amorphous In-Ga-Zn-O (In:Ga:Zn = 1:2:1), Zn atom (neighbours O at 1.94, 1.97, 2.15 and 2.43 Å; H at 1.66 Å; nearest metal Zn at 2.97 Å; 1.66 Å from the defect) at an O vacancy holding one H (charge -1; as H on metal; the missing O was bonded to 1 In, 1 Ga and 1 Zn; nearest metals In at 2.0 Å, Zn at 2.1 Å, Ga at 2.6 Å, Ga at 3.2 Å and Zn at 3.5 Å)
functional: HSE06 on r2SCAN geometries
remark: such values missed their lab check; a learned potential made the glass; metals trap two of the electrons, and in HSE06 such forms are almost never as stable as charge +1; includes a lasting rearrangement of the glass
quadrupole coupling C_Q of ⁶⁷Zn: 17.7 MHz
field-gradient asymmetry η: 0.76

low-density a-InGaZnO4 (ρ = 4.75 g/cm³), O atom (bonded to 1 In and 2 Ga; 2.76 Å from the defect) at an O vacancy holding one H (charge -1; as H on metal; the missing O was bonded to 1 Ga and 3 Zn; nearest metals Ga at 1.7 Å, Zn at 1.8 Å, Zn at 2.1 Å, Ga at 3.7 Å and In at 3.7 Å)
functional: r2SCAN
remark: such values missed their lab check; a learned potential made the glass; it may ionize in a larger cell; metals trap two of the electrons, and in HSE06 such forms are almost never as stable as charge +1
quadrupole coupling C_Q of ¹⁷O: 4.51 MHz
field-gradient asymmetry η: 0.04